| formula | symmetry | theory | result |
|---|---|---|---|
| Ga$_{2}$Mg$_{2}$N$_{4}$Sr | Cm, #8 | HSE06 hybrid DFT | theoretical band gap 2.99 eV |
| FeNi4Pt4 | I4/mmm | r2SCAN meta-GGA | volume 13.1 Å³ per atom |
| PtRh$_{5}$Zr$_{2}$ | Pbam, #55 | r2SCAN meta-GGA | states at the Fermi level per eV per atom of its element (Zr 4d) 0.40; states at the Fermi level per eV per atom of its element (Rh 4d) 0.63; states at the Fermi level per eV per atom of its element (Pt 5d) 0.33 |
| Ac$_{2}$BaO$_{5}$Zn | I4/mcm, #140 | r2SCAN meta-GGA | electron effective mass 0.83 electron masses |
| Cu$_{2}$MgSi | Cmcm, #63 | r2SCAN meta-GGA | bulk modulus 91 GPa |
| Au$_{8}$BiSn$_{2}$ | C2/m, #12 | r2SCAN meta-GGA | reflectance (450 nm) 67 %; reflectance (550 nm) 72 %; reflectance (633 nm) 75 %; reflectance (650 nm) 76 % |
| Al$_{2}$Au$_{3}$Pd$_{2}$ | C2/m, #12 | r2SCAN meta-GGA | formation energy -0.48 eV per atom |
| Sc$_{2}$Se$_{4}$Sr | Pnma, #62 | r2SCAN+rVV10 | energy above hull 0.0 meV/atom; cohesive energy 5.15 eV/atom; density 4.78 g/cm³ |